According to rVV10, TaHfSeTe₃ (space group Pm, No. 6) has a ΔH_f of -0.60 eV atom⁻¹.

According to DFT-HSE06, AlAuLa (space group C2/m, No. 12) has a ΔH_f of -0.70 eV atom⁻¹.

According to BEEF-vdW, AlZn₂Zr₅ (space group I4/mmm, No. 139) has a ΔH_f of -0.27 eV atom⁻¹.

According to DFT-r2SCAN, Zn₆AgSc (space group Cmmm, No. 65) (Cmmm ordered phase) has a ΔH_f of -0.11 eV atom⁻¹.